Calculated properties

Crystal	Symmetry	Functional	Result
Ti7MoN8	Fm-3m	r2SCAN+rVV10	total magnetic moment per atom 0.0 μB/atom
ordered Ta0.5Nb0.5O2	I4_1/a	hybrid DFT (HSE06)	calculated Eg 1.4 eV